Computed values

crystal  space group  system  functional  result
Ca3SiO(110)  #74  terminated by half a plane of CaSi, with Ca beneath  DFT-r2SCAN  outward relaxation of surface Ca atoms relative to the slab center -0.16 angstrom; outward relaxation of surface Si atoms relative to the slab center -0.11 angstrom
WMoSe4  #187  Mo vacancy defect (Vac(Mo))  r2SCAN+rVV10 with HSE06 band edges  (0/-1) level relative to the valence band maximum 0.38 eV; (0/-1) level's depth below the conduction band minimum 1.04 eV; (-1/-2) level relative to the valence band maximum 0.96 eV; (-1/-2) level's depth below the conduction band minimum 0.47 eV; (-2/-3) level relative to the valence band maximum 1.42 eV; (-2/-3) level's depth below the conduction band minimum 0.00 eV
chalcopyrite GaAlP2(101)  -  terminated by half a plane of P, with Ga, P and Al beneath  DFT-r2SCAN  γ_surf 1.31 J m⁻²
orthorhombic magnesium tin nitride  -  neutral N vacancy defect (Vac(N)), Wyckoff 4a, (x, y, z) = (0.09, 0.13, 0.38), N-rich chemical potentials  DFT-r2SCAN  defect formation energy without geometry optimisation 2.11 eV